DFT results

| crystal | space group | system | method | remark | result |
|---|---|---|---|---|---|
| diamond-cubic germanium | Fd-3m, no. 227 | substitutional Se neighboring a monovacancy, in the lowest form on its migration path | HSE | the same calculation in r2SCAN missed its lab check | charge-state -2 relaxation volume, Fermi level pinned to the valence band edge -11.5 Å^3; relaxation volume for q = -2, EF at the CBM -27.7 Å^3 |
| scandium monosilicide | Cmcm, no. 63 | antisite Si on the Sc sublattice | r²SCAN | - | relaxation volume in a 96-site supercell 0.0 Å^3; Bader charge of the Si antisite atom -0.47 e |